Crystal, Symmetry, Method, Result
NH4YbCl3, No. 146, r²SCAN + SOC, valence spin splitting 58 meV; conduction spin splitting 0.00 meV; conduction spin splitting coefficient α 0.12 eV Å
Y4GaGe3, No. 25, r²SCAN, mean Bader basin volume (Y) 17.3 Å³; mean Bader basin volume (Ga) 27.4 Å³; mean Bader basin volume (Ge) 29.1 Å³
Cs3SrAg2(SCN)7, I-42m, r²SCAN, nearest neighbours (C–N) 1.17 Å; nearest neighbours (C–S) 1.64 Å; nearest neighbours (Ag–S) 2.54 Å; nearest neighbours (Sr–N) 2.72 Å; nearest neighbours (Cs–N) 3.20 Å; nearest neighbours (Cs–C) 3.66 Å
La7C3I10, No. 2, r²SCAN+rVV10, volume 35 Å³/atom